Computed values

hexagonal Zr-Cu-Ga compound Zr$_{2}$CuGa$_{3}$ in P6$_{3}$/mmc, no. 194
functional: DFT (r2SCAN)
plasma frequency: 3.18 eV
rms Fermi velocity: 3.65 ×10⁵ m/s
resistivity times mean free path: 18.7 ×10⁻¹⁶ Ω m²
lowest plasma frequency: 2.87 eV
highest plasma frequency: 3.73 eV
resistivity times mean free path along best axis: 13.5 ×10⁻¹⁶ Ω m²

triclinic BaCo$_{2}$P$_{4}$O$_{14}$ in P$\bar{1}$, no. 2
functional: hybrid DFT (HSE06)
theoretical band gap: 2.96 eV

orthorhombic Zr-Pd-Sn compound ZrPdSn in Pnma, no. 62
functional: DFT (r2SCAN)
colour CIELAB (L*): 75
colour CIELAB (a*): 1
colour CIELAB (b*): 1
colour CIELAB (C*): 1

chalcopyrite MgGeSb$_{2}$
functional: GW (G₀W₀@r²SCAN)
theoretical least direct gap: 1.10 eV
quasiparticle weight at valence top: 0.75
quasiparticle weight at conduction bottom: 0.76
theoretical band gap with spin-orbit coupling: 0.94 eV
theoretical least direct gap with spin-orbit coupling: 0.94 eV